Simulation summary

PBEsol + transition-state theory with r2SCAN vibrations run on the Si vacancy on Si/W-terminated C11b WSi2(103), ideal cut (remark: the same calculation in r2SCAN missed its lab check on pure metals' adatoms; this ideal face wouldn't be stable in equilibrium) finished: base-10 logarithm of the defect diffusion coefficient (cm²/s) across [010] at 300 °C = -14.4